DD-PBE0 run on N on O's site in amorphous In-Zn oxide (In:Zn = 2:1), at an O site originally bonded to In at 2.05 Å, In at 2.10 Å, In at 2.20 Å, In at 2.34 Å, Fermi level at the conduction band minimum, against ½N2 and ½O2 (remark: a learned potential made the glass; not checked against measurements, and a related check on crystals missed; a single hole may be bound too weakly; one site in one model) finished: defect formation energy E^f[X^q] for q = 0 = 5.17 eV
r2SCAN+rVV10 run on free-standing (011) slab of monoclinic (P21/c) Hf0.5Zr0.5O2 with 6 cation layers, alternately stacked hafnium and zirconium planes, uncoated (remark: not checked against measurements) finished: cation-plane spacing d(1–2), numbered from the outermost plane, mean of top and bottom = 1.258 Å, cation-plane spacing d(2–3), numbered from the outermost plane, mean of top and bottom = 2.294 Å, cation-plane spacing d(3–4), numbered from the outermost plane, mean of top and bottom = 1.448 Å
r2SCAN+rVV10 run on O/β-Si3N4(0001) (single adatom, clean surface) (remark: this method missed its lab check on barriers; the surface is metastable, as it has a lower form) finished: minimum activation energy for surface diffusion by hopping = 1.403 eV
scalar-relativistic r2SCAN run on pair of neutral Ge and Bi atoms in vacuum, state: lowest found, ratio: interaction energy / unscreened nuclear repulsion energy (remark: not checked against measurements; lacks spin-orbit coupling, which matters here) finished: interatomic screening function at 1.8 Å separation = 0.000204, interatomic screening function at 2 Å separation = -5.91e-06, interatomic screening function at 2.2 Å separation = -0.000104